Compound & Space group & Theory & Remark & Result \\
\hline
RbAgBr2 & P4/nmm & DFT (r2SCAN) & - & direction-averaged hole mass m$_{h}$ (harmonic mean) 1.071 m0 \\
hexagonal AlRbSi & P$\bar{6}$m2, hexagonal & DFT (PBEsol) & - & direction-averaged hole mass m$_{h}$ (harmonic mean) 0.255 m0; Hill shear modulus 22.68 GPa; modulus of elasticity (Hill average) 55.50 GPa; elastic stiffness c11 103.0 GPa; elastic stiffness c12 32.77 GPa \\
monoclinic ordered In$_{0.5}$Ga$_{0.5}$S & P2$_{1}$/m, monoclinic & DFT (r2SCAN) & - & direction-averaged hole mass m$_{h}$ (harmonic mean) 0.751 m0 \\
tetragonal AgCdO$_{4}$P & I$\bar{4}$, tetragonal & DFT (PBEsol) & doubtful & direction-averaged hole mass m$_{h}$ (harmonic mean) 3.773 m0 \\
Ca2Zn3O5 & R-3m & DFT (PBEsol) & doubtful & direction-averaged hole mass m$_{h}$ (harmonic mean) 0.927 m0 \\
orthorhombic BaH$_{4}$N$_{4}$Sr$_{3}$ & Imm2, orthorhombic & DFT (PBEsol) & - & direction-averaged hole mass m$_{h}$ (harmonic mean) 0.974 m0; Hill shear modulus 12.95 GPa; modulus of elasticity (Hill average) 35.52 GPa; highest Gamma-point phonon wavenumber of the calculated cell 3188 1/cm; enthalpy of mixing ΔH$_{mix}$ from the Cmcm end members SrHN and BaHN 11.39 meV per atom; isotropic Poisson ratio (VRH) 0.371 \\
monoclinic Al$_{3}$As$_{2}$InSb$_{2}$ & Pm, monoclinic & DFT (PBEsol) & - & direction-averaged hole mass m$_{h}$ (harmonic mean) 0.172 m0; Hill shear modulus 29.53 GPa; modulus of elasticity (Hill average) 75.80 GPa; highest Gamma-point phonon wavenumber of the calculated cell 351.1 1/cm; isotropic Poisson ratio (VRH) 0.283; hardness (Vickers, empirical estimate) 4.460 GPa \\
triclinic As$_{3}$CdMgPPbSi & P1, triclinic & DFT (PBEsol) & doubtful: the gap is so narrow that the bands may be inverted & direction-averaged hole mass m$_{h}$ (harmonic mean) 0.084 m0 \\
tetragonal KLi$_{2}$RbSe$_{2}$ & P4mm, tetragonal & DFT (r2SCAN) & doubtful & direction-averaged hole mass m$_{h}$ (harmonic mean) 1.006 m0 \\
triclinic ClCsHORb & P1, triclinic & GAM & doubtful & direction-averaged hole mass m$_{h}$ (harmonic mean) 2.516 m0 \\
rhombohedral Al$_{4}$CdP$_{4}$Se & R3m, rhombohedral & DFT (LDA) & - & direction-averaged hole mass m$_{h}$ (harmonic mean) 0.425 m0 \\
triclinic AlC$_{2}$CsOS$_{5}$ & P1, triclinic & DFT (PBEsol) & doubtful & direction-averaged hole mass m$_{h}$ (harmonic mean) 0.823 m0 \\